First-principles data

PET-OMat-S (machine-learned potential) gives C2Co4MnRuSc2 (I4/mmm) a volume of 11.6 Å³ per atom.
SevenNet-l3i5 (machine-learned potential) gives La4Ni3O10Pt (P-1) (-2% biaxial strain in the (001) plane) a volume of 13.3 Å³ per atom.
WC gives Ag2F6Tc (P-3m1) a volume of 12.7 Å³ per atom.
HSE06 hybrid DFT predicts that Cr3Mo3Ge2 (R32) has a volume of 13.2 Å³ per atom.
GGA-PBEsol predicts that WRu (Pm-3m) has a volume of 14.8 Å³ per atom.
r2SCAN meta-GGA predicts that Ag3Au5Ti4 (I4mm) (I4mm order with 30% unlike pairs) has a volume of 17.3 Å³ per atom.
MACE-MPA-0 (machine-learned potential) predicts that Fe6PtNi (Fm-3m) has a volume of 12.4 Å³ per atom.
optB86b-vdW predicts that Ag2BaGa (R-3m) has a volume of 26.0 Å³ per atom.